PBE+D3(BJ) gives a neutral Te antisite on the S site in trigonal Hf$_2$SSe$_2$Te (space group P3m1) (biaxially strained by +1.2% in the (0001) plane (ordered-cell indices), supercell of 24 atoms) a density of states within about 0.4 eV of the Fermi level of 0.172 states/eV per atom.
AM05 predicts that a neutral Zr vacancy in rock-salt zirconium mononitride (space group Fm-3m) (periodic cell with 32 atoms) has a density of states within about 0.4 eV of the Fermi level of 0.326 states/eV per atom.
PBE gives Ge substituting for Al in RuAl2 (space group P4/mmm) (1 in 16) a density of states within about 0.4 eV of the Fermi level of 0.370 states/eV per atom.
GFN1-xTB (tight binding) predicts that NbMoS2Se2 (space group P-6m2) (remark: doubtful: it relaxed to a cell whose proportions differ from the given one's by over 8%) has a density of states within about 0.4 eV of the Fermi level of 0.598 states/eV per atom.
r2SCAN gives monoclinic Y$_2$AlSi$_2$ (space group C2/m) (biaxially strained by +1.5% in the (001) plane) a density of states within about 0.4 eV of the Fermi level of 0.400 states/eV per atom.
MS2 predicts that WNbTe₄ (space group #187) has a density of states within about 0.4 eV of the Fermi level of 0.464 states/eV per atom.
PBEsol predicts that Ta substituting for Ti in HfTiGe2Si2 (space group F222) (1 in 6) has a density of states within about 0.4 eV of the Fermi level of 0.324 states/eV per atom.
LDA predicts that a neutral Fe vacancy (next to 12 Fe) in hexagonal MnFe$_3$ (space group P-6m2) (periodic cell with 36 atoms) has a density of states within about 0.4 eV of the Fermi level of 1.208 states/eV per atom.
PBEsol predicts that a neutral W vacancy (next to 2 Ge and 8 Si) in W3Ge2Si4 (space group Fmm2) (27-atom cell) has a density of states within about 0.4 eV of the Fermi level of 0.187 states/eV per atom.
PBEsol gives a neutral Fe antisite on the Ni site (site 2 of 2) in monoclinic FeCoNi$_2$B$_4$ (space group Pm) (periodic cell with 32 atoms) (remark: doubtful: the average over energy may be far from the value at the Fermi level itself, and can even change the other way) a density of states within about 0.4 eV of the Fermi level of 0.391 states/eV per atom.
LDA gives NiAs-type SnCu a density of states within about 0.4 eV of the Fermi level of 0.321 states/eV per atom.
RPBE+D3 gives tetragonal indium(III) arsenide (space group I-4m2) a density of states within about 0.4 eV of the Fermi level of 0.400 states/eV per atom.
PBE gives orthorhombic PtNiGeSi (space group Pmn2$_1$) a density of states within about 0.4 eV of the Fermi level of 0.292 states/eV per atom.
r2SCAN gives Al at the Sn position in trigonal ordered Sn$_{0.125}$Si$_{0.375}$Ge$_{0.5}$ (space group P3m1) (substituted fraction x = 1/4) a density of states within about 0.4 eV of the Fermi level of 0.068 states/eV per atom.
PBEsol gives O at the N position (site 1 of 8) in trigonal ordered Ta$_{0.375}$Nb$_{0.625}$N (space group P3m1) (12.5% O doping) a density of states within about 0.4 eV of the Fermi level of 0.203 states/eV per atom.
PBE gives Si at the Ga position (site 1 of 3) in trigonal Ga$_3$AlN$_3$P (space group P3m1) (16.7% Si doping) a density of states within about 0.4 eV of the Fermi level of 0.125 states/eV per atom.
PBE gives Bi at the W position in monoclinic TaTiW$_2$ (space group P2/m) (25% Bi doping) a density of states within about 0.4 eV of the Fermi level of 0.828 states/eV per atom.
r2SCAN predicts that LaAlFe2O6 (space group R32) has a density of states within about 0.4 eV of the Fermi level of 0.267 states/eV per atom, a spin polarisation near the Fermi level of -15.83 % and a largest spin moment on one atom of 4.051 μB.
PBE predicts that Ta substituting for Hf in HfN (space group F-43m) (1 in 16) has a density of states within about 0.4 eV of the Fermi level of 0.343 states/eV per atom.
r2SCAN predicts that Mn at the W position in WC-type tungsten mononitride (substituted fraction x = 1/18) has a density of states within about 0.4 eV of the Fermi level of 0.451 states/eV per atom, a spin polarisation near the Fermi level of -4.49 %, a net spin moment of the cell of 3.799 μB and a largest spin moment on one atom of 3.646 μB.
r2SCAN predicts that Bi at the Sn position in trigonal ZrSnSe$_3$Te (space group P3m1) (substituted fraction x = 1/4) has a density of states within about 0.4 eV of the Fermi level of 0.197 states/eV per atom.
PBE predicts that N at the C position (site 1 of 5) in triclinic Hf$_3$Ta$_3$BC$_5$ (space group P1) (substituted fraction x = 1/15) has a density of states within about 0.4 eV of the Fermi level of 0.261 states/eV per atom.
GFN1-xTB (tight binding) gives a neutral Se vacancy in orthorhombic titanium monoselenide (space group Pnma) (periodic cell with 32 atoms) a density of states within about 0.4 eV of the Fermi level of 3.162 states/eV per atom.
AM05 gives rhombohedral Pt$_3$CuAl$_4$ (space group R3) (remark: doubtful) a density of states within about 0.4 eV of the Fermi level of 0.219 states/eV per atom.